First-principles data

* zincite (ZnO), manganese dopant on a zinc site, charge +2, spin 3/2, about Cs symmetry, nucleus: Mn with 4 O at 1.77 to 1.82 Å, part of the defect and with the most spin: HSE06 (remark: transition-metal guests' couplings missed their lab check; the orbital term is left out, and may be large) isotropic ⁵⁵Mn hyperfine coupling a -109 MHz, axial ⁵⁵Mn hyperfine coupling b (A∥ = a + 2b) -27.5 MHz
* gaseous MeSH, name: methanethiol: PBE0-D3(BJ)//ωB97X-D3(BJ) vertical ionization energy 9.32 eV, adiabatic ionization energy 9.23 eV
* cleavage of the In–P bond by aqueous HF<sub>2</sub>⁻ in the In(OH)<sub>2</sub>(H<sub>2</sub>O)-PH<sub>2</sub> cluster model of InP, plus 3 explicit H2O, etchant conc. 1 M, route beginning with attachment of the incoming group to the metal: ωB97M-V/C-PCM//B3LYP-D4 (remark: this method missed its lab check; the change with temperature is unreliable; the metal has fewer neighbors than in many solids, so may react far more easily than its film; the metal may hold too few waters; ωB97M-V's barriers on metals are below measured ones) log10 of the Eyring rate per bond in s⁻¹ (80 °C, 1 mol/L of etchant) -0.4
* reaction Ru(dmbd)(CO)3* + O* → Ru(CH3C(CH)C(CH2)CH3)(CO)3* + OH* on Ru(0001) precovered with 7.5 O per nm², 1.59 nm² cell, dmbd: 2,3-dimethylbutadiene: optB88-vdW//rev-vdW-DF2 (remark: the same calculation in rev-vdW-DF2 missed its lab check on clean surfaces' barriers; an adsorbed state may be short-lived) activation barrier from the separately adsorbed reactants 1.41 eV